Relaxed structures from a DFT study of the reaction N-H* + ZnEt2 → N-ZnEt* + C2H6 (first ligand exchange) on aminated monoclinic HfO2(001), with 3.8 bridging NH2 and 3.8 bridging OH per nm²

They can include metastable forms, forms that only their symmetry keeps from distorting, and reference structures, such as a clean host or a free molecule. Many lattices were held, and may come from another functional. Learned potentials proposed many of the starting structures, and made any amorphous part.

A slab (4 C, 34 H, 32 Hf, 8 N, 64 O and 1 Zn atoms), relaxed in r2SCAN+rVV10 with the first 40 atoms held:
143
Lattice="10.179 0 0 0 10.3684 0 0 0 30" pbc="T T F"
H 4.284 1.05 6.001
H 9.374 1.047 6
H 4.287 6.232 6
H 9.374 6.232 6.001
H 3.098 2.048 6.49
H 8.188 2.046 6.488
H 3.101 7.232 6.486
H 8.187 7.23 6.488
N 3.767 1.36 6.815
N 8.857 1.359 6.814
N 3.769 6.544 6.813
N 8.856 6.543 6.814
O 4.429 3.962 7.258
O 9.518 3.962 7.258
O 4.428 9.146 7.258
O 9.518 9.146 7.258
H 0.518 0.019 7.366
H 5.608 0.019 7.366
H 0.519 5.203 7.366
H 5.607 5.203 7.37
O 1.145 0.739 7.639
O 6.234 0.739 7.64
O 1.146 5.924 7.638
O 6.234 5.924 7.642
Hf 2.993 4.974 8.156
Hf 8.082 4.974 8.157
Hf 2.992 10.158 8.157
Hf 8.082 10.158 8.157
Hf 5.071 2.412 8.382
Hf 10.161 2.412 8.382
Hf 5.071 7.597 8.382
Hf 10.16 7.596 8.382
O 1.775 3.385 8.637
O 6.864 3.384 8.637
O 1.775 8.568 8.637
O 6.864 8.569 8.637
O 3.574 1.24 9.471
O 8.664 1.239 9.47
O 3.574 6.424 9.47
O 8.663 6.423 9.471
O 4.037 3.898 9.769
O 9.128 3.897 9.768
O 4.038 9.082 9.769
O 9.127 9.081 9.77
O 0.779 1.692 10.323
O 5.869 1.693 10.324
O 0.78 6.876 10.322
O 5.868 6.879 10.325
Hf 2.464 2.776 10.65
Hf 7.555 2.776 10.65
Hf 2.464 7.961 10.65
Hf 7.553 7.963 10.652
Hf 4.697 0.222 11.107
Hf 9.785 0.222 11.107
Hf 4.693 5.407 11.105
Hf 9.784 5.407 11.105
O 1.319 4.302 11.36
O 6.409 4.303 11.357
O 1.32 9.487 11.36
O 6.413 9.492 11.361
O 3.126 1.334 12.044
O 8.214 1.333 12.047
O 3.125 6.518 12.043
O 8.215 6.518 12.042
O 3.619 3.839 12.318
O 8.71 3.838 12.316
O 3.623 9.023 12.319
O 8.711 9.024 12.322
O 0.336 0.865 13.005
O 5.424 0.864 13.012
O 5.424 6.049 13.004
O 0.334 6.05 13.006
Hf 2.052 4.947 13.258
Hf 7.146 4.952 13.25
Hf 2.056 10.132 13.258
Hf 7.147 10.137 13.263
Hf 4.273 2.398 13.711
Hf 9.37 2.397 13.713
Hf 4.281 7.583 13.711
Hf 9.376 7.588 13.712
O 0.886 3.465 14.022
O 5.975 3.466 14.018
O 0.897 8.643 14.018
O 5.991 8.638 14.012
O 2.7 1.274 14.601
O 7.792 1.278 14.617
O 2.704 6.459 14.602
O 7.796 6.464 14.598
O 3.179 3.936 14.886
O 8.267 3.944 14.878
O 3.187 9.121 14.886
O 8.284 9.135 14.898
O 4.947 1.824 15.735
O 10.039 1.816 15.725
O 4.956 6.998 15.732
O 10.046 7.002 15.737
Hf 1.672 2.758 15.974
Hf 6.745 2.779 15.951
Hf 1.68 7.939 15.971
Hf 6.764 7.937 15.956
Hf 3.741 0.212 16.219
Hf 8.845 0.216 16.237
Hf 3.741 5.395 16.215
Hf 8.835 5.4 16.207
O 5.604 9.621 16.648
O 0.513 4.451 16.674
O 5.61 4.46 16.667
O 0.515 9.627 16.657
H 1.136 5.168 16.977
H 6.233 5.182 16.964
H 1.132 10.34 16.983
H 6.213 10.347 16.953
O 2.299 1.221 17.12
O 7.343 1.216 17.116
O 2.305 6.405 17.127
O 7.395 6.407 17.122
N 2.975 3.817 17.539
N 8.054 3.813 17.529
N 2.965 9.007 17.541
N 8.054 8.997 17.552
H 3.637 3.118 17.863
H 8.768 3.17 17.858
H 3.633 8.32 17.873
H 8.742 8.313 17.85
H 10.101 1.506 18.268
H 7.557 4.147 18.349
H 2.453 4.115 18.356
H 7.461 9.16 18.362
H 2.449 9.322 18.357
H 5.191 1.205 19.076
Zn 7.709 1.114 19.252
C 9.674 1.342 19.273
H 5.579 9.091 19.361
H 0.159 9.639 19.483
H 9.867 2.302 19.778
H 1.386 0.458 19.944
C 5.864 0.838 19.87
C 0.309 0.244 19.964
C 5.489 9.761 20.225
H 4.455 9.669 20.579
H 5.661 1.481 20.736
H 0.018 0.128 21.012
H 6.133 9.357 21.013

A slab (4 C, 34 H, 32 Hf, 8 N, 64 O and 1 Zn atoms), relaxed in r2SCAN+rVV10 with the first 40 atoms held:
143
Lattice="10.179 0 0 0 10.3684 0 0 0 30" pbc="T T F"
H 4.284 1.05 6.001
H 9.374 1.047 6
H 4.287 6.232 6
H 9.374 6.232 6.001
H 3.098 2.048 6.49
H 8.188 2.046 6.488
H 3.101 7.232 6.486
H 8.187 7.23 6.488
N 3.767 1.36 6.815
N 8.857 1.359 6.814
N 3.769 6.544 6.813
N 8.856 6.543 6.814
O 4.429 3.962 7.258
O 9.518 3.962 7.258
O 4.428 9.146 7.258
O 9.518 9.146 7.258
H 0.518 0.019 7.366
H 5.608 0.019 7.366
H 0.519 5.203 7.366
H 5.607 5.203 7.37
O 1.145 0.739 7.639
O 6.234 0.739 7.64
O 1.146 5.924 7.638
O 6.234 5.924 7.642
Hf 2.993 4.974 8.156
Hf 8.082 4.974 8.157
Hf 2.992 10.158 8.157
Hf 8.082 10.158 8.157
Hf 5.071 2.412 8.382
Hf 10.161 2.412 8.382
Hf 5.071 7.597 8.382
Hf 10.16 7.596 8.382
O 1.775 3.385 8.637
O 6.864 3.384 8.637
O 1.775 8.568 8.637
O 6.864 8.569 8.637
O 3.574 1.24 9.471
O 8.664 1.239 9.47
O 3.574 6.424 9.47
O 8.663 6.423 9.471
O 4.038 3.898 9.768
O 9.126 3.896 9.769
O 4.037 9.082 9.768
O 9.128 9.082 9.766
O 0.778 1.695 10.325
O 5.869 1.691 10.323
O 0.778 6.878 10.324
O 5.869 6.876 10.324
Hf 2.465 2.777 10.65
Hf 7.555 7.961 10.649
Hf 7.552 2.777 10.652
Hf 2.465 7.96 10.652
Hf 4.69 0.224 11.106
Hf 9.784 0.222 11.106
Hf 4.695 5.408 11.106
Hf 9.785 5.404 11.105
O 1.323 4.304 11.358
O 6.407 4.301 11.366
O 1.323 9.492 11.356
O 6.404 9.485 11.36
O 3.122 1.334 12.043
O 8.213 1.335 12.046
O 3.127 6.516 12.043
O 8.214 6.516 12.045
O 3.623 3.837 12.318
O 8.709 3.84 12.321
O 3.624 9.022 12.319
O 8.709 9.02 12.307
O 0.327 0.86 13.015
O 5.421 0.87 13.007
O 0.336 6.044 13.004
O 5.425 6.052 13.01
Hf 7.139 10.134 13.249
Hf 2.059 4.953 13.254
Hf 7.143 4.951 13.263
Hf 2.054 10.133 13.255
Hf 4.279 2.405 13.715
Hf 9.366 2.402 13.716
Hf 4.294 7.593 13.721
Hf 9.368 7.577 13.703
O 0.887 3.466 14.017
O 5.979 3.464 14.033
O 0.893 8.637 14.004
O 5.984 8.655 14.034
O 2.702 1.284 14.6
O 7.78 1.273 14.613
O 2.715 6.466 14.601
O 7.793 6.459 14.609
O 3.181 3.946 14.882
O 8.269 3.938 14.891
O 3.181 9.132 14.882
O 8.276 9.114 14.854
O 10.03 1.83 15.734
O 10.05 6.999 15.726
O 4.95 1.827 15.755
O 4.964 7.013 15.755
Hf 1.659 2.774 15.964
Hf 6.766 2.761 15.972
Hf 1.678 7.935 15.955
Hf 6.777 7.972 16.007
Hf 3.722 0.226 16.215
Hf 8.863 0.17 16.172
Hf 3.754 5.403 16.212
Hf 8.833 5.407 16.216
O 0.54 9.648 16.626
O 5.574 9.649 16.647
O 0.516 4.461 16.678
O 5.623 4.459 16.669
H 1.155 0.015 16.925
H 6.206 10.366 16.918
H 1.145 5.181 16.969
H 6.239 5.18 16.975
O 2.254 1.223 17.112
O 2.307 6.403 17.121
O 7.414 6.429 17.144
O 7.4 1.203 17.15
N 2.985 3.818 17.531
N 8.062 3.813 17.538
N 2.958 9.003 17.528
N 8.057 9.065 17.545
H 3.658 3.126 17.844
H 3.631 8.313 17.844
H 8.677 8.316 17.846
H 8.746 3.133 17.854
H 2.43 9.287 18.347
H 2.473 4.118 18.355
H 7.55 4.113 18.362
H 5.282 1.325 19.023
Zn 7.745 10.279 18.954
H 3.516 1.136 19.092
C 4.433 1.111 19.687
H 4.785 9.334 19.677
H 8.729 1.642 20.412
H 4.38 1.939 20.401
C 4.602 10.141 20.394
C 7.937 0.903 20.601
H 7.029 1.49 20.777
H 3.706 9.878 20.963
H 5.441 10.157 21.092
H 9.223 9.884 21.697
C 8.294 0.076 21.839
H 7.518 9.711 22.078
H 8.429 0.702 22.729

A slab (4 C, 34 H, 32 Hf, 8 N, 64 O and 1 Zn atoms), relaxed in r2SCAN+rVV10 with the first 40 atoms held:
143
Lattice="10.179 0 0 0 10.3684 0 0 0 30" pbc="T T F"
H 9.373 1.047 6
H 4.284 1.05 6.001
H 4.287 6.232 6
H 9.374 6.232 6.001
H 3.098 2.048 6.49
H 8.188 2.046 6.488
H 3.101 7.231 6.486
H 8.187 7.23 6.488
N 3.767 1.36 6.815
N 8.857 1.359 6.814
N 3.769 6.543 6.813
N 8.856 6.543 6.814
O 4.429 3.962 7.258
O 9.518 3.962 7.258
O 4.428 9.146 7.258
O 9.518 9.146 7.258
H 0.518 0.019 7.366
H 5.608 0.019 7.365
H 0.519 5.203 7.365
H 5.607 5.203 7.37
O 1.145 0.739 7.639
O 6.234 0.739 7.64
O 1.146 5.925 7.638
O 6.234 5.923 7.642
Hf 2.993 4.974 8.156
Hf 8.082 4.974 8.157
Hf 2.992 10.159 8.157
Hf 8.082 10.158 8.157
Hf 5.071 2.413 8.383
Hf 10.161 2.412 8.382
Hf 5.071 7.597 8.383
Hf 10.16 7.596 8.383
O 1.775 3.385 8.637
O 6.864 3.384 8.637
O 1.775 8.568 8.637
O 6.864 8.569 8.637
O 3.574 1.24 9.471
O 8.664 1.239 9.47
O 3.574 6.424 9.47
O 8.663 6.423 9.471
O 4.038 3.898 9.768
O 9.127 3.897 9.768
O 4.038 9.082 9.769
O 9.127 9.082 9.77
O 0.779 1.693 10.324
O 5.869 1.693 10.323
O 0.779 6.877 10.323
O 5.868 6.879 10.323
Hf 2.464 2.777 10.649
Hf 7.554 2.777 10.65
Hf 2.464 7.962 10.65
Hf 7.553 7.962 10.651
Hf 4.697 0.222 11.106
Hf 9.785 0.223 11.107
Hf 4.693 5.408 11.104
Hf 9.783 5.407 11.105
O 1.319 4.304 11.359
O 6.408 4.303 11.358
O 1.321 9.489 11.359
O 6.413 9.49 11.362
O 3.127 1.334 12.042
O 3.125 6.519 12.043
O 8.215 6.519 12.042
O 8.213 1.334 12.05
O 3.619 3.84 12.316
O 8.709 3.839 12.317
O 3.623 9.024 12.32
O 8.712 9.025 12.324
O 0.335 0.865 13.007
O 5.428 0.867 13.006
O 0.333 6.05 13.006
O 5.425 6.051 13.003
Hf 2.052 4.948 13.256
Hf 7.145 4.953 13.251
Hf 2.056 10.134 13.259
Hf 7.147 10.137 13.264
Hf 4.276 2.397 13.708
Hf 9.367 2.397 13.714
Hf 4.281 7.584 13.712
Hf 9.377 7.588 13.713
O 0.884 3.465 14.019
O 5.975 3.47 14.022
O 0.899 8.642 14.017
O 5.99 8.639 14.013
O 2.703 1.276 14.598
O 7.787 1.277 14.623
O 2.704 6.458 14.601
O 7.796 6.464 14.599
O 3.178 3.936 14.883
O 8.265 3.943 14.881
O 3.188 9.124 14.889
O 8.284 9.136 14.9
O 4.952 1.818 15.72
O 10.032 1.818 15.725
O 4.956 6.996 15.731
O 10.045 7.003 15.738
Hf 1.668 2.759 15.969
Hf 6.746 2.777 15.955
Hf 1.679 7.94 15.97
Hf 6.763 7.936 15.955
Hf 3.742 0.215 16.223
Hf 8.843 0.217 16.241
Hf 3.739 5.393 16.213
Hf 8.833 5.4 16.209
O 0.51 4.452 16.672
O 5.606 4.456 16.673
O 0.512 9.625 16.652
O 5.605 9.615 16.656
H 1.134 5.169 16.972
H 6.229 5.178 16.969
H 1.131 10.341 16.971
H 6.215 10.339 16.962
O 2.284 1.216 17.108
O 7.343 1.216 17.134
O 2.304 6.407 17.125
O 7.392 6.406 17.124
N 2.964 3.816 17.533
N 8.057 3.811 17.532
N 2.966 9.009 17.545
N 8.056 8.992 17.557
H 3.625 3.12 17.863
H 8.766 3.16 17.86
H 3.631 8.318 17.876
H 8.745 8.309 17.855
H 0.054 1.476 18.271
H 4.991 1.524 18.279
H 2.437 4.115 18.348
H 7.556 4.137 18.353
H 7.446 9.137 18.358
H 2.446 9.323 18.359
Zn 7.826 0.993 19.248
C 9.776 1.294 19.257
C 4.969 1.541 19.379
H 0.242 9.583 19.458
H 3.946 1.286 19.682
H 5.138 2.589 19.655
H 9.944 2.245 19.787
H 5.764 9.941 19.755
C 0.382 0.179 19.959
H 1.461 0.383 19.984
C 6.038 0.617 19.965
H 0.053 0.049 20.994
H 6.037 0.701 21.058

A slab (4 C, 34 H, 32 Hf, 8 N, 64 O and 1 Zn atoms), relaxed in r2SCAN+rVV10 with the first 40 atoms held:
143
Lattice="10.179 0 0 0 10.3684 0 0 0 30" pbc="T T F"
H 9.373 1.047 6
H 4.284 1.05 6.001
H 4.287 6.232 6
H 9.374 6.232 6.001
H 3.098 2.048 6.49
H 8.188 2.046 6.488
H 3.101 7.231 6.486
H 8.187 7.23 6.488
N 3.767 1.36 6.815
N 8.857 1.359 6.814
N 3.769 6.543 6.813
N 8.856 6.543 6.814
O 4.429 3.962 7.258
O 9.518 3.962 7.258
O 4.428 9.146 7.258
O 9.518 9.146 7.258
H 0.518 0.019 7.366
H 5.608 0.019 7.365
H 0.519 5.203 7.365
H 5.607 5.203 7.37
O 1.145 0.739 7.639
O 6.234 0.739 7.64
O 1.146 5.925 7.638
O 6.234 5.923 7.642
Hf 2.993 4.974 8.156
Hf 8.082 4.974 8.157
Hf 2.992 10.159 8.157
Hf 8.082 10.158 8.157
Hf 5.071 2.413 8.383
Hf 10.161 2.412 8.382
Hf 5.071 7.597 8.383
Hf 10.16 7.596 8.383
O 1.775 3.385 8.637
O 6.864 3.384 8.637
O 1.775 8.568 8.637
O 6.864 8.569 8.637
O 3.574 1.24 9.471
O 8.664 1.239 9.47
O 3.574 6.424 9.47
O 8.663 6.423 9.471
O 4.038 3.898 9.767
O 9.127 3.897 9.769
O 4.038 9.082 9.769
O 9.127 9.082 9.77
O 0.778 1.695 10.325
O 5.87 1.693 10.323
O 0.778 6.879 10.324
O 5.868 6.878 10.324
Hf 2.465 2.777 10.649
Hf 7.554 2.777 10.651
Hf 2.464 7.962 10.65
Hf 7.553 7.962 10.651
Hf 4.697 0.222 11.106
Hf 9.785 0.223 11.108
Hf 4.693 5.408 11.104
Hf 9.784 5.407 11.105
O 1.32 4.305 11.357
O 6.408 4.303 11.359
O 1.323 9.493 11.356
O 6.412 9.489 11.362
O 3.128 1.334 12.042
O 3.125 6.519 12.043
O 8.215 6.519 12.042
O 8.213 1.335 12.052
O 3.621 3.839 12.315
O 8.709 3.839 12.319
O 3.624 9.024 12.319
O 8.712 9.025 12.321
O 0.334 0.863 13.011
O 5.428 0.866 13.006
O 0.332 6.046 13.006
O 5.424 6.051 13.005
Hf 2.054 4.948 13.254
Hf 7.144 4.953 13.252
Hf 2.058 10.134 13.259
Hf 7.146 10.135 13.263
Hf 4.278 2.398 13.707
Hf 9.366 2.397 13.715
Hf 4.282 7.586 13.712
Hf 9.376 7.587 13.71
O 0.884 3.465 14.016
O 5.978 3.467 14.022
O 0.904 8.633 14.004
O 5.99 8.64 14.015
O 2.708 1.279 14.598
O 7.782 1.275 14.629
O 2.706 6.459 14.599
O 7.796 6.461 14.599
O 3.18 3.937 14.879
O 8.265 3.94 14.887
O 3.191 9.128 14.888
O 8.283 9.131 14.894
O 4.958 1.819 15.726
O 10.031 1.824 15.722
O 4.954 7 15.735
O 10.044 7.003 15.735
Hf 1.667 2.761 15.964
Hf 6.749 2.776 15.96
Hf 1.682 7.938 15.961
Hf 6.763 7.94 15.961
Hf 3.74 0.221 16.229
Hf 8.85 0.213 16.231
Hf 3.739 5.393 16.212
Hf 8.833 5.402 16.207
O 0.524 9.632 16.619
O 0.505 4.451 16.676
O 5.607 4.459 16.662
O 5.608 9.619 16.657
H 1.14 10.355 16.936
H 1.132 5.168 16.973
H 6.227 5.183 16.958
H 6.213 10.336 16.974
O 2.265 1.213 17.099
O 2.301 6.402 17.123
O 7.392 6.408 17.123
O 7.388 1.231 17.16
N 2.966 3.813 17.53
N 8.036 3.831 17.548
N 2.959 9.004 17.535
N 8.066 8.996 17.543
H 8.741 8.297 17.837
H 3.622 3.114 17.865
H 8.733 3.187 17.911
H 3.627 8.318 17.871
H 4.641 1.291 18.338
H 9.999 1.714 18.292
H 2.44 4.118 18.343
H 7.542 4.209 18.351
H 7.535 9.235 18.375
H 2.446 9.326 18.35
H 9.931 0.095 18.998
C 9.97 1.163 19.245
Zn 7.018 1.475 19.293
C 5.055 1.376 19.358
H 0.776 1.342 19.696
H 4.639 2.319 19.739
H 4.892 9.615 19.839
C 8.793 1.58 20.119
C 4.544 0.214 20.218
H 3.449 0.168 20.266
H 8.93 2.617 20.457
H 8.792 0.984 21.04
H 4.908 0.301 21.247

A slab (4 C, 34 H, 32 Hf, 8 N, 64 O and 1 Zn atoms), relaxed in r2SCAN+rVV10 with the first 40 atoms held:
143
Lattice="10.179 0 0 0 10.3684 0 0 0 30" pbc="T T F"
H 9.373 1.047 6
H 4.284 1.05 6.001
H 4.287 6.232 6
H 9.374 6.232 6.001
H 3.098 2.048 6.49
H 8.188 2.046 6.488
H 3.101 7.231 6.486
H 8.187 7.23 6.488
N 3.767 1.36 6.815
N 8.857 1.359 6.814
N 3.769 6.543 6.813
N 8.856 6.543 6.814
O 4.429 3.962 7.258
O 9.518 3.962 7.258
O 4.428 9.146 7.258
O 9.518 9.146 7.258
H 0.518 0.019 7.366
H 5.608 0.019 7.365
H 0.519 5.203 7.365
H 5.607 5.203 7.37
O 1.145 0.739 7.639
O 6.234 0.739 7.64
O 1.146 5.925 7.638
O 6.234 5.923 7.642
Hf 2.993 4.974 8.156
Hf 8.082 4.974 8.157
Hf 2.992 10.159 8.157
Hf 8.082 10.158 8.157
Hf 5.071 2.413 8.383
Hf 10.161 2.412 8.382
Hf 5.071 7.597 8.383
Hf 10.16 7.596 8.383
O 1.775 3.385 8.637
O 6.864 3.384 8.637
O 1.775 8.568 8.637
O 6.864 8.569 8.637
O 3.574 1.24 9.471
O 8.664 1.239 9.47
O 3.574 6.424 9.47
O 8.663 6.423 9.471
O 4.038 3.898 9.767
O 9.127 3.897 9.768
O 4.038 9.082 9.769
O 9.128 9.082 9.769
O 0.778 1.695 10.325
O 5.869 1.694 10.323
O 0.778 6.879 10.324
O 5.868 6.879 10.324
Hf 2.465 2.777 10.649
Hf 7.554 2.776 10.65
Hf 7.553 7.962 10.65
Hf 2.463 7.963 10.651
Hf 4.697 0.222 11.106
Hf 9.787 0.222 11.108
Hf 4.692 5.408 11.104
Hf 9.783 5.407 11.104
O 1.32 4.304 11.356
O 6.408 4.304 11.356
O 1.324 9.492 11.36
O 6.413 9.491 11.358
O 3.126 1.334 12.046
O 3.124 6.52 12.043
O 8.215 6.519 12.041
O 8.215 1.334 12.051
O 3.62 3.839 12.315
O 8.708 3.838 12.317
O 3.623 9.025 12.322
O 8.712 9.024 12.319
O 0.334 0.862 13.013
O 5.428 0.865 13.004
O 0.332 6.047 13.006
O 5.422 6.049 13.004
Hf 7.142 4.952 13.249
Hf 2.054 4.948 13.253
Hf 2.061 10.135 13.265
Hf 7.146 10.134 13.26
Hf 4.277 2.395 13.708
Hf 9.366 2.396 13.713
Hf 4.28 7.586 13.713
Hf 9.377 7.587 13.709
O 0.883 3.464 14.015
O 5.978 3.466 14.018
O 0.905 8.634 14.007
O 5.993 8.633 14.005
O 2.706 1.279 14.608
O 7.782 1.274 14.625
O 2.703 6.46 14.599
O 7.797 6.46 14.595
O 3.178 3.937 14.879
O 8.264 3.94 14.883
O 3.194 9.133 14.899
O 8.283 9.13 14.888
O 4.96 1.816 15.716
O 10.027 1.826 15.726
O 4.954 6.995 15.73
O 10.041 7.006 15.736
Hf 1.662 2.763 15.965
Hf 6.752 2.773 15.954
Hf 1.68 7.941 15.963
Hf 6.763 7.933 15.951
Hf 8.848 0.21 16.227
Hf 3.736 5.394 16.209
Hf 8.832 5.4 16.205
Hf 3.738 0.229 16.251
O 0.521 9.633 16.625
O 5.609 9.613 16.636
O 0.504 4.454 16.673
O 5.602 4.451 16.663
H 1.134 10.358 16.943
H 1.131 5.172 16.969
H 6.224 5.174 16.958
H 6.215 10.326 16.957
O 2.254 1.219 17.112
O 2.299 6.404 17.121
O 7.388 6.4 17.119
O 7.39 1.226 17.155
N 2.955 3.822 17.53
N 8.038 3.825 17.542
N 2.95 9 17.546
N 8.061 8.986 17.533
H 8.738 8.289 17.827
H 3.611 3.127 17.87
H 8.728 3.172 17.898
H 3.611 8.307 17.881
H 4.785 1.663 18.138
H 2.428 4.128 18.342
H 7.542 4.193 18.348
H 9.988 1.674 18.363
H 7.524 9.217 18.365
H 2.429 9.318 18.357
H 9.804 0.037 19.006
H 4.775 0.164 19.062
C 5.02 1.234 19.128
C 9.898 1.09 19.293
Zn 6.969 1.401 19.297
H 0.694 1.191 19.782
H 3.077 1.804 19.981
C 8.721 1.548 20.152
C 4.148 1.901 20.194
H 4.366 2.971 20.281
H 8.872 2.591 20.462
H 8.707 0.975 21.088
H 4.331 1.463 21.179

A slab (4 C, 34 H, 32 Hf, 8 N, 64 O and 1 Zn atoms), relaxed in r2SCAN+rVV10 with the first 40 atoms held:
143
Lattice="10.179 0 0 0 10.3684 0 0 0 30" pbc="T T F"
H 4.284 1.05 6.001
H 9.374 1.047 6
H 4.287 6.232 6
H 9.374 6.232 6.001
H 3.098 2.048 6.49
H 8.188 2.046 6.488
H 3.101 7.232 6.486
H 8.187 7.23 6.488
N 3.767 1.36 6.815
N 8.857 1.359 6.814
N 3.769 6.544 6.813
N 8.856 6.543 6.814
O 4.429 3.962 7.258
O 9.518 3.962 7.258
O 4.428 9.146 7.258
O 9.518 9.146 7.258
H 0.518 0.019 7.366
H 5.608 0.019 7.366
H 0.519 5.203 7.366
H 5.607 5.203 7.37
O 1.145 0.739 7.639
O 6.234 0.739 7.64
O 1.146 5.924 7.638
O 6.234 5.924 7.642
Hf 2.993 4.974 8.156
Hf 8.082 4.974 8.157
Hf 2.992 10.158 8.157
Hf 8.082 10.158 8.157
Hf 5.071 2.412 8.382
Hf 10.161 2.412 8.382
Hf 5.071 7.597 8.382
Hf 10.16 7.596 8.382
O 1.775 3.385 8.637
O 6.864 3.384 8.637
O 1.775 8.568 8.637
O 6.864 8.569 8.637
O 3.574 1.24 9.471
O 8.664 1.239 9.47
O 3.574 6.424 9.47
O 8.663 6.423 9.471
O 4.038 3.898 9.768
O 9.127 3.897 9.768
O 4.038 9.082 9.769
O 9.127 9.081 9.77
O 0.779 1.693 10.324
O 5.869 1.693 10.323
O 0.779 6.878 10.323
O 5.868 6.879 10.324
Hf 2.465 2.777 10.649
Hf 7.554 2.776 10.65
Hf 2.464 7.962 10.65
Hf 7.552 7.962 10.652
Hf 4.697 0.222 11.106
Hf 9.785 0.223 11.107
Hf 4.693 5.408 11.104
Hf 9.784 5.407 11.105
O 1.319 4.303 11.359
O 6.408 4.303 11.358
O 1.321 9.488 11.359
O 6.412 9.489 11.362
O 3.127 1.333 12.042
O 8.214 1.334 12.05
O 3.125 6.519 12.043
O 8.215 6.519 12.043
O 3.619 3.839 12.316
O 8.709 3.838 12.317
O 3.623 9.024 12.32
O 8.712 9.025 12.324
O 0.335 0.865 13.007
O 5.428 0.867 13.006
O 0.333 6.05 13.006
O 5.425 6.051 13.004
Hf 2.052 4.948 13.256
Hf 7.145 4.953 13.251
Hf 2.057 10.133 13.259
Hf 7.147 10.137 13.264
Hf 4.276 2.396 13.707
Hf 9.367 2.397 13.713
Hf 4.281 7.584 13.711
Hf 9.376 7.588 13.713
O 0.884 3.465 14.019
O 5.975 3.47 14.021
O 0.899 8.641 14.016
O 5.991 8.639 14.013
O 2.703 1.276 14.598
O 7.787 1.278 14.623
O 2.705 6.459 14.601
O 7.796 6.465 14.599
O 3.179 3.936 14.882
O 8.266 3.943 14.881
O 3.188 9.124 14.889
O 8.285 9.136 14.9
O 4.953 1.817 15.72
O 10.033 1.818 15.724
O 4.957 6.996 15.731
O 10.045 7.003 15.738
Hf 1.669 2.759 15.968
Hf 6.747 2.777 15.955
Hf 1.68 7.94 15.969
Hf 6.764 7.936 15.956
Hf 3.743 0.215 16.225
Hf 8.844 0.217 16.241
Hf 3.74 5.393 16.213
Hf 8.834 5.4 16.209
O 0.51 4.452 16.671
O 5.607 4.457 16.671
O 0.514 9.625 16.65
O 5.606 9.615 16.658
H 1.135 5.17 16.97
H 6.23 5.179 16.967
H 1.133 10.341 16.969
H 6.216 10.338 16.966
O 2.285 1.216 17.108
O 7.346 1.217 17.134
O 2.304 6.406 17.125
O 7.392 6.406 17.124
N 2.964 3.817 17.533
N 8.057 3.812 17.532
N 2.966 9.007 17.545
N 8.057 8.994 17.557
H 3.624 3.121 17.864
H 8.767 3.162 17.86
H 3.63 8.315 17.876
H 8.747 8.309 17.854
H 0.047 1.476 18.257
H 5.015 1.556 18.274
H 2.437 4.117 18.347
H 7.556 4.138 18.352
H 7.45 9.141 18.36
H 2.442 9.317 18.359
C 9.778 1.301 19.249
Zn 7.829 1 19.251
C 4.973 1.546 19.375
H 0.249 9.592 19.46
H 3.947 1.277 19.654
H 5.13 2.588 19.68
H 5.772 9.943 19.729
H 9.953 2.256 19.769
C 0.392 0.192 19.952
H 1.47 0.398 19.964
C 6.041 0.617 19.957
H 0.073 0.07 20.991
H 6.031 0.686 21.051
